Simulation summary

| formula | functional | remark | closest Cu separation at the energetically most favourable adsorption site [Å] | vertical distance above the outermost atom of the clean surface, at the minimum-energy site [Å] | Bader charge in the ground-state adsorption site [e] | absolute value of the Hirshfeld-projected spin moment on the adatom, most stable site [μ_B] |
|---|---|---|---|---|---|---|
| single adsorbed Cu atom on Cu(100) surface-alloyed with Mn to 25% of the top layer | DFT-PBEsol | the added element's arrangement is assumed | 2.37 | 1.47 | -0.12 | 0.08 |